Compound & Symmetry & System & Method & Remark & Result \\
\hline
Ca1 In2 O4 & Cmcm, No. 63 & +1% biaxial strain in the (100) plane & BLYP & - & energy difference ΔE with respect to the unstrained lattice 2.297 meV per atom; average in-plane normal stress (+ tensile, − compressive) 2.638 GPa \\
S4 Se2 Sn2 Zr1 & P3m1, No. 156 & at 3 GPa & B1WC & - & theoretical E$_g$^dir 1.952 eV \\
Co1 Cu8 Ir1 Ni2 & I4/mmm, No. 139 & - & SevenNet-l3i5 (machine-learned potential) & - & atomic volume 11.8 Å^3/atom \\
Mo3 Se7 Ta1 Te1 & P3m1, No. 156 & at 4.5 GPa & r2SCAN+D3(BJ) & - & a-axis lattice constant 3.319 angstrom; lattice parameter c 24.95 angstrom; density ρ 8.017 g/cm^3; avg. NN distance r$_{NN}$ 2.539 angstrom \\
full-Heusler TaFe$_2$Al & Fm$\bar{3}$m, No. 225 & - & GLLB-SC & - & theoretical band-gap energy 0.78 eV \\
Ag2 In1 La1 Zn1 & Cmcm, No. 63 & - & DFT-PBEsol & doubtful: the cell and its end members may not have kept one structure & mixing energy relative to LaAg$_2$Zn$_2$ and LaAg$_2$In$_2$ in the I4/mmm structure 2.798 meV per atom \\
HfGeS2 & R-3m & - & hybrid DFT (HSE06) & - & density of states within about 0.2 eV of the Fermi energy 0.374 states/eV per atom; average Fermi velocity 7.528 10⁵ m/s \\
Cs1 H4 K1 Rb2 & Cmmm, No. 65 & - & PET-OMat-S (machine-learned potential) & - & Voigt–Reuss–Hill shear modulus 8.20 GPa; modulus of elasticity (Hill average) 19.83 GPa; maximum phonon frequency at Γ (simulation cell) 700.2 cm^-1; mixing energy relative to Rb$_3$KH$_4$ and Cs$_3$KH$_4$ in the Cmmm structure 0.599 meV per atom; ν$_{VRH}$ 0.208; aggregate compressional wave velocity V$_P$ 2.931 km/s \\